Cd3ZnSe4(1 0 2) surface (I-42m, no. 121) by r²SCAN+rVV10 → ionization potential (IP) 5.95 eV
Cu2MgSiSe4(0 1 0) surface (Pmn21, no. 31) by r²SCAN+rVV10 → ionization potential (IP) 5.14 eV
Li2MgH4(1 1 0) surface (Cmmm, no. 65) by r²SCAN+rVV10 → ionization potential (IP) 6.20 eV
Sn2Sb2Se5 (P-3m1), (0001) surface by r2SCAN → ionization potential (IP) 5.35 eV
Ba3CrO6(1 1 0) surface (Cmc21, no. 36), non-spin-polarized by r²SCAN+U → ionization potential (IP) 3.83 eV
antifluorite Li2O(1 1 1) surface by r²SCAN+rVV10 → ionization potential (IP) 4.12 eV
SnSi3(1 1 0) surface (P-4m2, no. 115) by r2SCAN → ionization potential (IP) 4.82 eV
Ag2CuTaTe4(1 0 0) surface (P-42m, no. 111) by r²SCAN+rVV10 → ionization potential (IP) 4.45 eV
RbLuCdTe3(0 1 0) surface (Cmcm, no. 63) by r²SCAN+rVV10 → ionization potential (IP) 3.18 eV
DyCuOSe(1 0 2) surface (P4/nmm, no. 129) by r²SCAN+rVV10 (remark: 4f levels left out) → ionization potential (IP) 4.03 eV
Nd2O2Se(01-11) surface (P-3m1, no. 164) by r2SCAN (remark: 4f levels left out) → ionization potential (IP) 4.85 eV
Ba3Bi2NbO9(1 0 0) surface (C2/m, no. 12) by r²SCAN+rVV10 → ionization potential (IP) 5.14 eV